{"formula": "antifluorite K2ReCl6", "sg": "Fm-3m, cubic", "xc": "PBEsol+SOC", "remark": "not the ground state", "highest spin moment of any atom [Bohr magnetons]": 2.187, "maximum on-site orbital magnetic moment (absolute value) [Bohr magnetons]": 0.068, "observed": "ordered moment = 2.6 μB (for Re, neutron diffraction)"}
{"formula": "monoclinic CsGdSeS", "sg": "P2/m, monoclinic", "xc": "r2SCAN0", "highest spin moment of any atom [Bohr magnetons]": 7.047}
{"formula": "tetragonal Ir-Mn compound IrMn", "sg": "P4/mmm, tetragonal", "case": "+3.6% shear deformation between [110] and [001]", "xc": "rVV10", "remark": "doubtful: the result may have an error that comes from the set-up or the analysis", "highest spin moment of any atom [Bohr magnetons]": 2.184}
{"formula": "tetragonal Cr-Pt-In compound CrPt2In", "sg": "P4/mmm, tetragonal", "case": "(001) biaxial strain, ε = -1.2%", "xc": "hybrid DFT (HSE06)", "remark": "doubtful: the cells may be in different spin or electronic states, so their differences needn't come from the stated change", "highest spin moment of any atom [Bohr magnetons]": 3.775}
{"formula": "rhombohedral calcium iron bismuth oxide CaFeBi2O6", "sg": "R3, rhombohedral", "xc": "OFR2", "highest spin moment of any atom [Bohr magnetons]": 1.590}
{"formula": "Ti3CoS6", "sg": "R3", "case": "R3 order with 50% unlike pairs", "xc": "hybrid DFT (HSE06)", "highest spin moment of any atom [Bohr magnetons]": 2.229}
{"formula": "orthorhombic strontium copper manganese fluoride SrCuMn2F8", "sg": "Cmmm, orthorhombic", "case": "at the lattice parameters of SrCuFe2F8", "xc": "hybrid DFT (HSE06)", "remark": "doubtful", "highest spin moment of any atom [Bohr magnetons]": 4.622}
{"formula": "tetragonal Np-Ni-Pb compound NpNi2Pb2", "sg": "I4/mmm, tetragonal", "xc": "hybrid DFT (HSE06)", "remark": "doubtful: the cells may be in different spin or electronic states, so their differences needn't come from the stated change", "highest spin moment of any atom [Bohr magnetons]": 4.002}
{"formula": "cubic Mn-Co-Al compound Mn2CoAl", "sg": "F-43m, cubic", "case": "(110) biaxial strain, ε = -0.75%", "xc": "DFT (PBEsol)", "remark": "doubtful", "highest spin moment of any atom [Bohr magnetons]": 2.373, "E(ε) − E(0) [meV per atom]": 1.762, "average in-plane stress (tensile positive) [GPa]": -3.260}
{"formula": "rhombohedral potassium samarium oxide KSmO2", "sg": "R-3m, rhombohedral", "case": "uniaxial strain ε = +0.75% along [11-20]", "xc": "DFT (r2SCAN)", "highest spin moment of any atom [Bohr magnetons]": 4.868}
{"formula": "Sr3NiO4", "sg": "Pm-3m", "case": "on the lattice of Sr3PbO4", "xc": "PBEsol+U", "highest spin moment of any atom [Bohr magnetons]": 1.866}
{"formula": "tetragonal cesium nickel fluoride Cs2NiF4", "sg": "I4/mmm, tetragonal", "xc": "OFR2", "highest spin moment of any atom [Bohr magnetons]": 1.657}
{"formula": "Ca2MnO3", "sg": "Immm", "case": "+2.4% uniaxial strain along [010]", "xc": "WC", "highest spin moment of any atom [Bohr magnetons]": 4.509}
{"formula": "tetragonal C4H12Cl2CuN20", "sg": "P4nc, tetragonal", "xc": "DFT-LDA", "highest spin moment of any atom [Bohr magnetons]": 0.580}
{"formula": "tetragonal CoSi4O10", "sg": "P4/ncc, tetragonal", "xc": "r2SCAN+D3(BJ)", "highest spin moment of any atom [Bohr magnetons]": 2.089}
{"formula": "γ-MnSe", "xc": "WC", "remark": "not the ground state", "highest spin moment of any atom [Bohr magnetons]": 4.291}